DFT results

Within MEAM (force field), VNi3 [Pmmn] is found to have an incompressibility of 206 GPa.
Within DFT-PBEsol, AgHg2AlTe4 [I-42m, #121] is found to have an incompressibility of 46 GPa.
CaLaO4 [Cm] was studied in MACE-MPA-0 (machine-learned potential), where its incompressibility equals 73 GPa.
Within rVV10, Sb4S3SeTe2 [R3m, #160] is found to have an incompressibility of 39 GPa.
Within PET-OMat-S (machine-learned potential), Sc4AsTe4 [C2/m, #12] is found to have an incompressibility of 48 GPa.
CaTi2Ga4 [I4/mmm, #139] was studied in DFT (r2SCAN), where its incompressibility equals 89 GPa.
Al6As5N [P31m, #157] was studied in DFT-PBEsol, where its incompressibility equals 85 GPa.
La3Pd3PtGa4 [Imm2, #44] was studied in DFT-PBEsol, where its incompressibility equals 93 GPa.
Within DFT-PBEsol, CaPdF5 [C2/c, #15] is found to have an incompressibility of 76 GPa.
SrTiF6 [Fm-3m] was studied in PET-MAD-S 1.6 (machine-learned potential), where its incompressibility equals 57 GPa.
NbCuAl [I4mm, #107] was studied in DFT-PBEsol, where its incompressibility equals 161 GPa.
CaIrCoSi2 [I-4m2, #119] was studied in PET-OMat-S (machine-learned potential), where its incompressibility equals 127 GPa.
Within PET-OMAD-S (machine-learned potential), Ru3Pd3Al5Ga [Cmm2, #35] is found to have an incompressibility of 178 GPa.
Within DFT (r2SCAN), Sr2Zn2In5Ga [Amm2, #38] is found to have an incompressibility of 49 GPa.
Within DFT (r2SCAN), KNaSrCaBr6 [R3, #146] is found to have an incompressibility of 21 GPa.
Within PET-OMat-S (machine-learned potential), ZrTi3Co4Ge4 [Cm, #8] is found to have an incompressibility of 139 GPa.
Within EAM (force field), Cu4Ag4Al [Cm, #8] is found to have an incompressibility of 118 GPa.
La8Sb5S3 [R-3m, #166] was studied in DFT (r2SCAN), where its incompressibility equals 63 GPa.
Within DFT-PBEsol, Ta3VN4 [P-6m2, #187] is found to have an incompressibility of 354 GPa.
Within DFT-PBEsol, K2MgSnS4 [I-42m, #121] is found to have an incompressibility of 27 GPa.
Ag3InTiSe4 [P-43m] was studied in DFT-PBEsol, where its incompressibility equals 39 GPa.
NbMn4P2 [P4_2/mnm, #136] was studied in DFT-PBEsol, where its incompressibility equals 276 GPa.
Rh4NiZn [C2/m, #12] was studied in DFT-PBEsol, where its incompressibility equals 249 GPa.
Within SevenNet-l3i5+D3(BJ) (machine-learned potential), Sn2PtS6 [C2/m] is found to have an incompressibility of 40 GPa.
Within rVV10, TiPtS3Se [Cm, #8] is found to have an incompressibility of 43 GPa.
Within DFT-PBEsol, CdZn2HgTe4 [I-4, #82] is found to have an incompressibility of 46 GPa.
Within PET-OMAD-S (machine-learned potential), V2Al3 [C2/m, #12] is found to have an incompressibility of 128 GPa.
Within DFT-PBEsol, Sc6Si2C [Fm-3m, #225] is found to have an incompressibility of 90 GPa.
Within PET-OMAD-S (machine-learned potential), TiV2MoSi2 [Pm, #6] is found to have an incompressibility of 172 GPa.
Within PET-MAD-S 1.6 (machine-learned potential), Sr6As2PAt3 [C2/m, #12] is found to have an incompressibility of 26 GPa.
Ti2Sn3S4Se6 [Cm, #8] was studied in PET-OMat-S+D3(BJ) (machine-learned potential), where its incompressibility equals 37 GPa.
Within PET-OMat-S (machine-learned potential), HfTi2Cu3Ga3 [Amm2, #38] is found to have an incompressibility of 123 GPa.